Formula & Case & Method & Remark & Result \\
\hline
gaseous AuMe(PF3) & - & PBE0-D3(BJ) & - & permanent electric dipole moment 1.45 D; HOMO energy, E$_{HOMO}$ -7.40 eV; calculated HOMO/LUMO gap, ΔE$_{H}$-L 6.04 eV; zero-point vibrational energy 121.2 kJ mol⁻¹; standard molar entropy at 298 K 380 J/(mol K); harmonic frequency of the strongest IR band 915 1/cm \\
gaseous GeHBr3 & - & PBE0-D3(BJ) & - & permanent electric dipole moment 1.13 D; HOMO energy, E$_{HOMO}$ -8.57 eV; calculated HOMO/LUMO gap, ΔE$_{H}$-L 6.31 eV; zero-point vibrational energy 28.6 kJ mol⁻¹; standard molar entropy at 298 K 361 J/(mol K); harmonic frequency of the strongest IR band 681 1/cm \\
gaseous Mg(EtCp) & name: (ethylcyclopentadienyl)magnesium & ωB97M-V without VV10//ωB97X-D3(BJ) & - & net dipole moment 0.56 D \\
gaseous AsCl2(SMe) & name: dichloro(methanethiolato)arsine & ωB97M-V without VV10//ωB97X-D3(BJ) & - & net dipole moment 1.24 D \\
gaseous IrCp(CO)(OH2) & - & PBE0-D3(BJ) & - & permanent electric dipole moment 3.22 D; HOMO energy, E$_{HOMO}$ -4.81 eV; calculated HOMO/LUMO gap, ΔE$_{H}$-L 3.50 eV; zero-point vibrational energy 310.1 kJ mol⁻¹; standard molar entropy at 298 K 412 J/(mol K); harmonic frequency of the strongest IR band 2023 1/cm \\
gaseous Ru(OMe)2 & name: dimethoxoruthenium & ωB97M-V without VV10//ωB97X-D3(BJ) & - & net dipole moment 1.43 D \\
gaseous Si(NEt2)4 & - & PBE0-D3(BJ) & - & permanent electric dipole moment 0.00 D; HOMO energy, E$_{HOMO}$ -5.80 eV; calculated HOMO/LUMO gap, ΔE$_{H}$-L 5.64 eV; zero-point vibrational energy 1474.0 kJ mol⁻¹; standard molar entropy at 298 K 733 J/(mol K); harmonic frequency of the strongest IR band 3123 1/cm \\
gaseous ZnEt(OH) & name: ethyl(hydroxo)zinc & ωB97M-V without VV10//ωB97X-D3(BJ) & - & net dipole moment 1.93 D \\
gaseous PMe2I & - & PBE0-D3(BJ) & - & permanent electric dipole moment 2.45 D; HOMO energy, E$_{HOMO}$ -6.75 eV; calculated HOMO/LUMO gap, ΔE$_{H}$-L 5.42 eV; zero-point vibrational energy 200.0 kJ mol⁻¹; standard molar entropy at 298 K 343 J/(mol K); harmonic frequency of the strongest IR band 893 1/cm \\
pair of neutral Ne and Fe atoms in vacuum & sign convention: + for a positive Fe end, state: lowest found & scalar-relativistic r2SCAN & - & dipole moment μ at an interatomic distance of 1.6 Å -2.87 D; dipole moment μ at an interatomic distance of 1.8 Å -2.39 D; dipole moment μ at an interatomic distance of 2 Å -1.95 D; dipole moment μ at an interatomic distance of 2.2 Å -1.53 D; dipole moment μ at an interatomic distance of 2.4 Å -1.16 D; dipole moment μ at an interatomic distance of 2.6 Å -0.86 D \\
gaseous V2F10, the dimer of VF5 & from the crystal with space group Pnma, 8 formula units per primitive cell & rev-vdW-DF2 & - & permanent electric dipole moment (μ) 0.00 D \\
pair of neutral P and In atoms in vacuum & sign convention: + for a positive In end, state: lowest found & scalar-relativistic r2SCAN & - & dipole moment μ at an interatomic distance of 1.2 Å 1.05 D; dipole moment μ at an interatomic distance of 1.3 Å 1.36 D; dipole moment μ at an interatomic distance of 1.4 Å 1.72 D; dipole moment μ at an interatomic distance of 1.5 Å 2.09 D; dipole moment μ at an interatomic distance of 1.6 Å 2.46 D; dipole moment μ at an interatomic distance of 1.8 Å 3.10 D \\
gaseous AlH(OH) & name: hydrido(hydroxo)aluminium & ωB97M-V without VV10//ωB97X-D3(BJ) & - & net dipole moment 1.62 D \\
pair of neutral Li and Te atoms in vacuum & sign convention: + for a positive Te end, state: lowest found & scalar-relativistic r2SCAN & - & dipole moment μ at an interatomic distance of 0.35 Å -0.67 D; dipole moment μ at an interatomic distance of 0.4 Å -1.10 D; dipole moment μ at an interatomic distance of 0.45 Å -1.34 D; dipole moment μ at an interatomic distance of 0.5 Å -0.61 D; dipole moment μ at an interatomic distance of 0.6 Å 0.35 D; dipole moment μ at an interatomic distance of 0.7 Å 0.69 D \\
gaseous WCl5(PMe3) & name: pentachloro(trimethylphosphine)tungsten & ωB97M-V without VV10//ωB97X-D3(BJ) & - & net dipole moment 6.79 D \\
pair of neutral F and Fe atoms in vacuum & sign convention: + for a positive Fe end, state: lowest found & scalar-relativistic r2SCAN & - & dipole moment μ at an interatomic distance of 1.5 Å 2.08 D \\
gaseous Pt(OAc)2 & name: bis(acetato)platinum & ωB97M-V without VV10//ωB97X-D3(BJ) & - & net dipole moment 0.00 D \\
gaseous SiHI2CH2CH3 & - & ωB97X-D3(BJ) & - & net dipole moment 1.95 D \\
gaseous IrCl2(OH) & name: dichloro(hydroxo)iridium & ωB97M-V without VV10//ωB97X-D3(BJ) & a ground state's spin is unsure & net dipole moment 2.00 D \\
gaseous Ga2(C5H9O2)2(Et)4 (C5H9O2 has SMILES [O-]CC1CCCO1) & from the crystal with space group P21/c, 4 formula units per primitive cell, hypothetical packing copied from the Al analogue & rev-vdW-DF2 & - & permanent electric dipole moment (μ) 0.34 D; mean Ga–O bond distance 2.211 Å; mean Ga–C bond distance 1.983 Å \\
gaseous AsH2(NCO) & name: (isocyanato)arsine & ωB97M-V without VV10//ωB97X-D3(BJ) & - & net dipole moment 2.84 D \\
gaseous Ru(C2H4)Cp(CO)2 & - & ωB97X-D3(BJ) & - & net dipole moment 2.75 D \\
pair of neutral F and Cl atoms in vacuum & sign convention: + for a positive Cl end, state: lowest found & scalar-relativistic r2SCAN & - & dipole moment μ at an interatomic distance of 0.35 Å 1.01 D; dipole moment μ at an interatomic distance of 0.4 Å 1.44 D; dipole moment μ at an interatomic distance of 0.45 Å -0.25 D; dipole moment μ at an interatomic distance of 0.5 Å -2.32 D; dipole moment μ at an interatomic distance of 0.6 Å -4.22 D; dipole moment μ at an interatomic distance of 0.7 Å -4.60 D \\
gaseous As(tBu) & name: (tert-butyl)arsenic & ωB97M-V without VV10//ωB97X-D3(BJ) & - & net dipole moment 1.18 D \\
gaseous Nb((CH3)3CNH)F4 & - & ωB97X-D3(BJ) & - & net dipole moment 3.91 D \\
pair of neutral S and Hf atoms in vacuum & sign convention: + for a positive Hf end, state: lowest found & scalar-relativistic r2SCAN & - & dipole moment μ at an interatomic distance of 0.6 Å 2.94 D; dipole moment μ at an interatomic distance of 0.7 Å 2.80 D; dipole moment μ at an interatomic distance of 0.8 Å 2.49 D; dipole moment μ at an interatomic distance of 0.9 Å 0.74 D; dipole moment μ at an interatomic distance of 1 Å 1.19 D; dipole moment μ at an interatomic distance of 1.1 Å 0.74 D \\
gaseous Rh(SiH3)2(acac)(cod) & acac: acetylacetonate, cod: 1,5-cyclooctadiene & ωB97X-D3(BJ) & - & net dipole moment 3.73 D \\
gaseous MoCpCl(CO)2 & name: dicarbonylchloro(cyclopentadienyl)molybdenum & ωB97M-V without VV10//ωB97X-D3(BJ) & a ground state's spin is unsure & net dipole moment 4.99 D \\
gaseous GeCl4(AsH3) & - & PBE0-D3(BJ) & - & permanent electric dipole moment 0.26 D; HOMO energy, E$_{HOMO}$ -7.88 eV; calculated HOMO/LUMO gap, ΔE$_{H}$-L 5.37 eV; zero-point vibrational energy 74.1 kJ mol⁻¹; standard molar entropy at 298 K 484 J/(mol K); harmonic frequency of the strongest IR band 455 1/cm \\
pair of neutral Os and Bi atoms in vacuum & sign convention: + for a positive Bi end, state: lowest found & scalar-relativistic r2SCAN & - & dipole moment μ at an interatomic distance of 1 Å 2.27 D; dipole moment μ at an interatomic distance of 1.1 Å 1.58 D; dipole moment μ at an interatomic distance of 1.2 Å 1.30 D; dipole moment μ at an interatomic distance of 1.3 Å 1.36 D; dipole moment μ at an interatomic distance of 1.4 Å 1.27 D; dipole moment μ at an interatomic distance of 1.5 Å 1.25 D \\
gaseous Nb(NMe2)2 & name: bis(dimethylamido)niobium & ωB97M-V without VV10//ωB97X-D3(BJ) & - & net dipole moment 0.09 D \\
gaseous GaCl(OH)2 & - & PBE0-D3(BJ) & - & permanent electric dipole moment 1.11 D; HOMO energy, E$_{HOMO}$ -9.32 eV; calculated HOMO/LUMO gap, ΔE$_{H}$-L 7.80 eV; zero-point vibrational energy 75.7 kJ mol⁻¹; standard molar entropy at 298 K 324 J/(mol K); harmonic frequency of the strongest IR band 365 1/cm \\